First-principles data

[r²SCAN+U+rVV10] Rb2LiMnBr6 in P-3m1: formation energy = -1.5 eV/atom
[DFT (r2SCAN)] BaMgAu2Zn2 in P-3m1: formation energy = -0.5 eV/atom